Relaxed structures from a DFT study of BCl3 adsorbed on hydroxylated tetragonal SrTiO3(001), SrO-ended, with 3.3 OH that bridge two Sr and 3.3 lattice OH per nm²

They can include metastable forms and reference structures, such as a clean host or a free molecule. Learned potentials proposed many of the starting structures, and made any amorphous part.

A slab (BCl3H16O64Sr24Ti16), relaxed in r2SCAN+rVV10 with the first 52 atoms held:
124
Lattice="11.0046 0 0 0 11.0046 0 0 0 34" pbc="T T F"
H 7.202 3.811 5.001
H 1.052 4.454 5.002
H 1.699 9.312 5
H 6.559 9.95 5.001
O 7.132 3.881 5.954
O 1.125 4.382 5.954
O 1.627 9.383 5.953
O 6.628 9.88 5.954
H 8.071 2.937 6.75
H 2.567 8.441 6.75
H 5.689 10.823 6.749
H 0.185 5.322 6.752
O 5.189 0.32 7.47
O 8.568 2.433 7.471
O 10.689 5.822 7.472
O 3.065 7.939 7.47
Sr 2.659 0.046 7.571
O 10.838 0.168 7.592
O 2.918 2.586 7.591
Sr 0.096 2.71 7.569
Sr 5.461 2.849 7.569
Sr 2.797 5.41 7.571
Sr 8.16 5.549 7.572
O 5.336 5.67 7.591
O 8.421 8.091 7.593
Sr 5.598 8.211 7.57
Sr 10.963 8.352 7.569
Sr 8.299 10.91 7.571
O 6.912 4.096 9.231
O 1.341 4.164 9.23
O 1.41 9.598 9.231
O 6.843 9.667 9.232
Ti 10.989 0.018 9.427
O 6.875 1.38 9.446
Ti 2.769 2.735 9.428
O 9.629 4.127 9.438
Ti 5.487 5.519 9.428
O 1.373 6.882 9.445
Ti 8.273 8.237 9.431
O 4.128 9.629 9.438
Ti 5.491 0.014 9.511
O 1.373 1.379 9.488
Ti 8.268 2.739 9.513
O 4.128 4.127 9.488
Ti 10.993 5.516 9.513
O 6.875 6.882 9.488
Ti 2.765 8.243 9.513
O 9.63 9.63 9.49
O 4.135 1.363 9.721
O 9.615 1.387 9.721
O 4.112 6.889 9.72
O 9.636 6.866 9.723
Sr 2.778 0.035 11.425
Sr 0.038 2.756 11.45
Sr 5.476 2.814 11.448
O 2.571 2.874 11.44
O 8.137 2.881 11.419
O 0.136 5.332 11.403
Sr 2.781 5.449 11.435
O 5.658 5.359 11.423
Sr 8.2 5.536 11.436
Sr 5.551 8.217 11.446
Sr 10.969 8.244 11.428
O 8.122 8.445 11.434
O 2.617 8.45 11.432
O 5.603 10.819 11.434
Sr 8.242 10.972 11.449
O 0.174 10.865 11.475
O 4.072 6.87 13.149
O 9.614 6.856 13.143
O 4.095 1.316 13.158
O 9.637 1.328 13.255
O 6.868 1.392 13.309
O 4.154 4.116 13.329
O 9.644 4.098 13.339
Ti 0.004 5.524 13.341
O 1.308 6.89 13.28
O 6.857 6.898 13.342
Ti 0.037 10.992 13.281
Ti 5.549 0.056 13.386
Ti 8.295 2.782 13.365
Ti 5.475 5.556 13.435
Ti 2.774 8.258 13.389
O 1.323 1.388 13.521
Ti 2.787 2.752 13.453
Ti 8.246 8.24 13.458
O 9.677 9.641 13.465
O 6.932 4.11 13.616
O 1.354 4.171 13.63
O 4.128 9.57 13.582
O 1.396 9.67 13.623
O 6.857 9.68 13.631
Sr 10.978 8.239 15.219
Sr 2.852 0.103 15.323
O 8.541 2.499 15.335
O 3.007 2.681 15.264
Sr 5.511 2.922 15.35
Sr 2.807 5.382 15.33
Sr 8.145 5.566 15.319
O 5.338 5.682 15.273
O 10.664 5.748 15.341
O 2.571 7.842 15.33
O 8.38 8.054 15.267
Sr 8.319 10.95 15.341
O 5.365 0.425 15.355
Sr 0.129 2.74 15.402
Sr 5.588 8.3 15.467
O 10.924 11.002 15.758
H 8.08 2.98 16.107
H 0.187 5.33 16.113
H 2.973 8.443 16.09
H 5.788 10.877 16.116
O 3.75 9.35 16.846
O 7.198 3.902 16.933
O 1.134 4.494 16.899
O 6.721 9.975 16.876
B 11.003 0.024 17.115
Cl 1.478 1.122 17.765
H 3.532 9.365 17.779
H 6.639 10.073 17.825
H 7.333 3.757 17.871
H 1.065 4.407 17.851
Cl 0.254 9.3 17.942
Cl 9.477 0.807 17.987

A slab (BCl3H16O64Sr24Ti16), relaxed in r2SCAN+rVV10 with the first 52 atoms held:
124
Lattice="11.0046 0 0 0 11.0046 0 0 0 34" pbc="T T F"
H 7.202 3.811 5.001
H 1.052 4.454 5.002
H 1.699 9.312 5
H 6.559 9.95 5.001
O 7.132 3.881 5.954
O 1.125 4.382 5.954
O 1.627 9.383 5.953
O 6.628 9.88 5.954
H 8.071 2.937 6.75
H 2.567 8.441 6.75
H 5.689 10.823 6.749
H 0.185 5.322 6.752
O 5.189 0.32 7.47
O 8.568 2.433 7.471
O 10.689 5.822 7.472
O 3.065 7.939 7.47
Sr 2.659 0.046 7.571
O 10.838 0.168 7.592
O 2.918 2.586 7.591
Sr 0.096 2.71 7.569
Sr 5.461 2.849 7.569
Sr 2.797 5.41 7.571
Sr 8.16 5.549 7.572
O 5.336 5.67 7.591
O 8.421 8.091 7.593
Sr 5.598 8.211 7.57
Sr 10.963 8.352 7.569
Sr 8.299 10.91 7.571
O 6.912 4.096 9.231
O 1.341 4.164 9.23
O 1.41 9.598 9.231
O 6.843 9.667 9.232
Ti 10.989 0.018 9.427
O 6.875 1.38 9.446
Ti 2.769 2.735 9.428
O 9.629 4.127 9.438
Ti 5.487 5.519 9.428
O 1.373 6.882 9.445
Ti 8.273 8.237 9.431
O 4.128 9.629 9.438
Ti 5.491 0.014 9.511
O 1.373 1.379 9.488
Ti 8.268 2.739 9.513
O 4.128 4.127 9.488
Ti 10.993 5.516 9.513
O 6.875 6.882 9.488
Ti 2.765 8.243 9.513
O 9.63 9.63 9.49
O 4.135 1.363 9.721
O 9.615 1.387 9.721
O 4.112 6.889 9.72
O 9.636 6.866 9.723
Sr 2.725 0.035 11.443
Sr 8.263 0.015 11.423
Sr 0.052 2.719 11.434
Sr 5.477 2.782 11.429
O 2.584 2.905 11.427
O 8.118 2.923 11.407
O 0.118 5.379 11.425
Sr 2.78 5.449 11.445
O 5.686 5.376 11.442
Sr 8.217 5.5 11.447
Sr 0.014 8.29 11.447
Sr 5.475 8.252 11.421
O 2.634 8.426 11.433
O 0.137 10.818 11.438
O 5.639 10.829 11.408
O 8.08 8.394 11.472
O 4.165 1.386 13.142
O 9.642 1.401 13.142
O 4.162 6.934 13.155
O 6.945 1.367 13.301
Ti 8.26 2.735 13.338
O 4.098 4.138 13.33
O 1.389 6.859 13.341
O 9.624 6.933 13.256
Ti 8.223 8.269 13.274
Ti 0.007 0.014 13.449
O 1.398 1.353 13.353
Ti 2.778 2.705 13.425
O 9.609 4.162 13.351
Ti 5.473 5.489 13.442
Ti 10.972 5.484 13.371
Ti 2.724 8.211 13.379
Ti 5.48 0.013 13.471
O 6.936 6.868 13.528
O 9.579 9.62 13.462
O 4.106 9.663 13.531
O 1.315 4.145 13.626
O 6.896 4.08 13.629
O 1.393 9.578 13.636
O 6.858 9.586 13.621
Sr 8.28 0.019 15.206
O 10.864 0.196 15.263
O 5.548 0.338 15.301
O 2.917 2.571 15.271
Sr 0.114 2.689 15.324
Sr 5.447 2.838 15.313
Sr 2.755 5.343 15.342
O 5.258 5.58 15.258
O 10.699 5.77 15.35
Sr 5.433 8.129 15.271
Sr 10.957 8.33 15.345
O 8.595 2.507 15.351
Sr 8.12 5.498 15.393
O 2.938 7.85 15.37
Sr 2.69 10.997 15.395
O 8.34 8.283 15.771
H 8.062 2.919 16.119
H 0.17 5.287 16.11
H 2.499 8.407 16.115
H 5.162 10.579 16.476
O 7.094 3.746 16.9
O 1.07 4.36 16.929
O 1.597 9.349 16.855
B 8.254 8.257 17.123
O 4.627 9.902 17.052
Cl 6.792 7.135 17.766
H 1.625 9.259 17.808
H 7.157 3.838 17.852
H 0.939 4.495 17.869
H 5.038 9.86 17.92
Cl 7.924 10.002 17.942
Cl 9.793 7.556 18.022

A slab (BCl3H16O64Sr24Ti16), relaxed in r2SCAN+rVV10 with the first 52 atoms held:
124
Lattice="11.0046 0 0 0 11.0046 0 0 0 34" pbc="T T F"
H 7.202 3.811 5.001
H 1.052 4.454 5.002
H 1.699 9.312 5
H 6.559 9.95 5.001
O 7.132 3.881 5.954
O 1.125 4.382 5.954
O 1.627 9.383 5.953
O 6.628 9.88 5.954
H 8.071 2.937 6.75
H 2.567 8.441 6.75
H 5.689 10.823 6.749
H 0.185 5.322 6.752
O 5.189 0.32 7.47
O 8.568 2.433 7.471
O 10.689 5.822 7.472
O 3.065 7.939 7.47
Sr 2.659 0.046 7.571
O 10.838 0.168 7.592
O 2.918 2.586 7.591
Sr 0.096 2.71 7.569
Sr 5.461 2.849 7.569
Sr 2.797 5.41 7.571
Sr 8.16 5.549 7.572
O 5.336 5.67 7.591
O 8.421 8.091 7.593
Sr 5.598 8.211 7.57
Sr 10.963 8.352 7.569
Sr 8.299 10.91 7.571
O 6.912 4.096 9.231
O 1.341 4.164 9.23
O 1.41 9.598 9.231
O 6.843 9.667 9.232
Ti 10.989 0.018 9.427
O 6.875 1.38 9.446
Ti 2.769 2.735 9.428
O 9.629 4.127 9.438
Ti 5.487 5.519 9.428
O 1.373 6.882 9.445
Ti 8.273 8.237 9.431
O 4.128 9.629 9.438
Ti 5.491 0.014 9.511
O 1.373 1.379 9.488
Ti 8.268 2.739 9.513
O 4.128 4.127 9.488
Ti 10.993 5.516 9.513
O 6.875 6.882 9.488
Ti 2.765 8.243 9.513
O 9.63 9.63 9.49
O 4.135 1.363 9.721
O 9.615 1.387 9.721
O 4.112 6.889 9.72
O 9.636 6.866 9.723
Sr 0.006 2.703 11.43
O 8.127 2.923 11.422
O 0.159 5.325 11.436
O 5.619 5.317 11.439
Sr 2.801 5.504 11.439
Sr 8.196 5.53 11.435
Sr 5.554 8.226 11.439
Sr 10.982 8.3 11.436
O 2.613 8.401 11.421
O 8.09 8.423 11.416
O 0.172 10.855 11.418
O 5.618 10.865 11.423
Sr 2.716 10.997 11.44
Sr 8.281 10.953 11.433
Sr 5.508 2.789 11.45
O 2.596 2.959 11.488
O 9.609 1.377 13.134
O 9.625 6.849 13.132
O 4.104 6.878 13.144
O 4.081 1.386 13.173
O 6.85 1.399 13.33
Ti 2.765 2.744 13.335
O 6.873 6.902 13.329
O 9.633 9.621 13.321
Ti 5.518 0.022 13.366
O 1.358 1.402 13.367
Ti 8.274 2.732 13.364
Ti 0.033 5.502 13.357
O 1.364 6.897 13.384
Ti 2.785 8.232 13.36
Ti 8.304 8.218 13.407
O 4.124 9.634 13.41
Ti 10.997 10.989 13.42
O 4.111 4.099 13.537
O 9.646 4.105 13.46
Ti 5.511 5.519 13.461
O 6.923 4.114 13.623
O 1.408 9.599 13.606
O 6.838 9.692 13.615
O 1.363 4.181 13.693
O 10.815 0.105 15.25
Sr 0.022 2.611 15.258
Sr 8.2 5.608 15.286
O 5.419 5.754 15.259
O 8.427 8.135 15.252
Sr 5.622 8.23 15.316
Sr 8.3 10.851 15.325
Sr 2.692 10.986 15.29
O 5.227 0.35 15.361
O 8.473 2.349 15.361
O 2.68 2.433 15.425
Sr 5.58 2.905 15.44
Sr 2.86 5.461 15.447
O 10.727 5.87 15.368
O 3.065 7.968 15.373
Sr 11.002 8.368 15.361
H 8.13 2.938 16.129
H 0.114 5.288 16.059
H 2.579 8.463 16.125
H 5.701 10.844 16.104
H 2.925 2.839 16.283
O 7.404 3.982 16.873
O 1.697 9.422 16.897
O 6.591 9.905 16.906
O 0.823 4.146 17.005
Cl 4.046 3.865 17.691
H 7.152 3.962 17.798
H 1.736 9.312 17.848
H 6.502 9.986 17.857
B 1.037 4.676 18.167
Cl 1.515 6.461 18.222
Cl 0.809 3.913 19.742

A slab (BCl3H16O64Sr24Ti16), relaxed in r2SCAN+rVV10 with the first 52 atoms held:
124
Lattice="11.0046 0 0 0 11.0046 0 0 0 34" pbc="T T F"
H 7.202 3.811 5.001
H 1.052 4.454 5.002
H 1.699 9.312 5
H 6.559 9.95 5.001
O 7.132 3.881 5.954
O 1.125 4.382 5.954
O 1.627 9.383 5.953
O 6.628 9.88 5.954
H 8.071 2.937 6.75
H 2.567 8.441 6.75
H 5.689 10.823 6.749
H 0.185 5.322 6.752
O 5.189 0.32 7.47
O 8.568 2.433 7.471
O 10.689 5.822 7.472
O 3.065 7.939 7.47
Sr 2.659 0.046 7.571
O 10.838 0.168 7.592
O 2.918 2.586 7.591
Sr 0.096 2.71 7.569
Sr 5.461 2.849 7.569
Sr 2.797 5.41 7.571
Sr 8.16 5.549 7.572
O 5.336 5.67 7.591
O 8.421 8.091 7.593
Sr 5.598 8.211 7.57
Sr 10.963 8.352 7.569
Sr 8.299 10.91 7.571
O 6.912 4.096 9.231
O 1.341 4.164 9.23
O 1.41 9.598 9.231
O 6.843 9.667 9.232
Ti 10.989 0.018 9.427
O 6.875 1.38 9.446
Ti 2.769 2.735 9.428
O 9.629 4.127 9.438
Ti 5.487 5.519 9.428
O 1.373 6.882 9.445
Ti 8.273 8.237 9.431
O 4.128 9.629 9.438
Ti 5.491 0.014 9.511
O 1.373 1.379 9.488
Ti 8.268 2.739 9.513
O 4.128 4.127 9.488
Ti 10.993 5.516 9.513
O 6.875 6.882 9.488
Ti 2.765 8.243 9.513
O 9.63 9.63 9.49
O 4.135 1.363 9.721
O 9.615 1.387 9.721
O 4.112 6.889 9.72
O 9.636 6.866 9.723
Sr 2.687 0.036 11.442
Sr 0.06 2.721 11.439
Sr 5.443 2.749 11.437
O 2.616 2.92 11.434
O 8.074 2.936 11.427
O 0.143 5.344 11.42
Sr 2.756 5.462 11.445
Sr 8.256 5.562 11.44
Sr 5.544 8.249 11.444
Sr 10.971 8.319 11.442
O 2.621 8.389 11.423
O 8.085 8.39 11.436
O 0.155 10.851 11.423
O 5.658 10.86 11.421
Sr 8.284 10.946 11.439
O 5.676 5.329 11.478
O 9.603 1.404 13.104
O 4.128 1.349 13.156
O 4.155 6.851 13.21
O 9.657 6.878 13.155
Ti 8.248 2.755 13.334
Ti 5.516 5.49 13.329
Ti 5.479 0.003 13.355
Ti 10.943 0.062 13.443
O 1.368 1.371 13.359
O 6.852 1.392 13.409
O 4.151 4.12 13.43
O 9.614 4.156 13.411
Ti 11 5.524 13.356
O 1.407 6.861 13.354
O 6.886 6.855 13.43
Ti 2.743 8.26 13.357
O 4.145 9.6 13.359
O 9.634 9.638 13.359
Ti 2.735 2.734 13.459
Ti 8.272 8.271 13.46
O 1.337 4.143 13.629
O 1.416 9.59 13.621
O 6.863 9.669 13.631
O 6.892 4.114 13.697
Sr 2.627 0.037 15.322
O 10.82 0.186 15.272
O 8.572 2.435 15.305
O 2.884 2.546 15.28
Sr 5.42 2.691 15.302
Sr 2.781 5.45 15.289
Sr 8.315 5.585 15.305
O 8.46 8.121 15.28
Sr 5.554 8.224 15.289
Sr 10.97 8.381 15.323
O 5.165 0.212 15.359
O 10.796 5.842 15.358
O 3.022 7.981 15.364
Sr 0.085 2.762 15.453
O 5.269 5.736 15.462
Sr 8.243 10.922 15.453
H 8.073 2.932 15.975
H 5.774 5.231 16.14
H 0.289 5.348 16.115
H 2.535 8.47 16.117
H 5.658 10.717 16.115
O 6.861 4.141 16.738
O 1.238 4.497 16.895
O 1.626 9.382 16.909
O 6.508 9.767 16.895
H 1.026 4.534 17.829
H 6.473 9.98 17.829
B 7.3 3.708 17.934
H 1.694 9.314 17.863
Cl 7.051 1.707 17.984
Cl 9.298 3.974 17.977
Cl 6.606 4.402 19.466

A slab (H16O64Sr24Ti16), relaxed in r2SCAN+rVV10 with the first 52 atoms held:
120
Lattice="11.0046 0 0 0 11.0046 0 0 0 30" pbc="T T F"
H 7.202 3.811 5.001
H 1.052 4.454 5.002
H 1.699 9.312 5
H 6.559 9.95 5.001
O 7.132 3.881 5.954
O 1.125 4.382 5.954
O 1.627 9.383 5.953
O 6.628 9.88 5.954
H 8.071 2.937 6.75
H 2.567 8.441 6.75
H 5.689 10.823 6.749
H 0.185 5.322 6.752
O 5.189 0.32 7.47
O 8.568 2.433 7.471
O 10.689 5.822 7.472
O 3.065 7.939 7.47
Sr 2.659 0.046 7.571
O 10.838 0.168 7.592
O 2.918 2.586 7.591
Sr 0.096 2.71 7.569
Sr 5.461 2.849 7.569
Sr 2.797 5.41 7.571
Sr 8.16 5.549 7.572
O 5.336 5.67 7.591
O 8.421 8.091 7.593
Sr 5.598 8.211 7.57
Sr 10.963 8.352 7.569
Sr 8.299 10.91 7.571
O 6.912 4.096 9.231
O 1.341 4.164 9.23
O 1.41 9.598 9.231
O 6.843 9.667 9.232
Ti 10.989 0.018 9.427
O 6.875 1.38 9.446
Ti 2.769 2.735 9.428
O 9.629 4.127 9.438
Ti 5.487 5.519 9.428
O 1.373 6.882 9.445
Ti 8.273 8.237 9.431
O 4.128 9.629 9.438
Ti 5.491 0.014 9.511
O 1.373 1.379 9.488
Ti 8.268 2.739 9.513
O 4.128 4.127 9.488
Ti 10.993 5.516 9.513
O 6.875 6.882 9.488
Ti 2.765 8.243 9.513
O 9.63 9.63 9.49
O 4.135 1.363 9.721
O 9.615 1.387 9.721
O 4.112 6.889 9.72
O 9.636 6.866 9.723
Sr 2.703 0.011 11.435
Sr 0.009 2.754 11.43
Sr 5.494 2.801 11.434
O 8.099 2.901 11.428
O 0.157 5.343 11.388
O 5.647 5.339 11.438
Sr 2.749 5.495 11.43
Sr 8.228 5.533 11.429
Sr 5.556 8.212 11.431
Sr 10.976 8.28 11.429
O 2.608 8.415 11.428
O 8.081 8.427 11.431
O 0.166 10.862 11.438
O 5.639 10.866 11.435
Sr 8.295 10.952 11.433
O 2.598 2.905 11.465
O 9.614 1.391 13.149
O 4.114 6.896 13.148
O 9.63 6.879 13.099
O 4.121 1.383 13.192
Ti 8.266 2.736 13.344
Ti 2.75 2.754 13.318
Ti 2.767 8.242 13.344
Ti 5.499 0.004 13.358
Ti 10.99 0.012 13.447
O 1.391 1.387 13.416
O 6.866 1.385 13.408
O 4.116 4.114 13.414
O 9.623 4.108 13.407
Ti 5.491 5.518 13.447
O 1.397 6.885 13.401
O 6.874 6.883 13.376
Ti 8.286 8.223 13.42
O 4.118 9.643 13.413
O 9.625 9.636 13.375
Ti 10.976 5.533 13.497
O 1.389 4.114 13.644
O 6.916 4.105 13.632
O 1.399 9.592 13.632
O 6.839 9.669 13.635
O 10.831 0.179 15.275
Sr 0.02 2.76 15.285
Sr 5.511 2.836 15.291
Sr 2.741 5.481 15.286
Sr 8.206 5.546 15.296
O 5.324 5.677 15.275
O 10.774 5.739 15.277
O 8.437 8.073 15.268
Sr 5.614 8.203 15.299
Sr 10.964 8.304 15.297
Sr 8.304 10.892 15.301
Sr 2.669 10.998 15.29
O 5.214 0.294 15.394
O 8.528 2.426 15.398
O 3.011 2.495 15.435
O 3.075 7.977 15.398
H 8.06 2.945 16.13
H 2.559 8.447 16.13
H 5.709 10.8 16.119
H 2.527 2.976 16.177
O 1.568 3.931 16.932
O 7.163 3.913 16.921
O 1.594 9.349 16.921
O 6.645 9.86 16.925
H 1.551 3.949 17.889
H 7.21 3.856 17.876
H 1.652 9.301 17.876
H 6.571 9.933 17.877
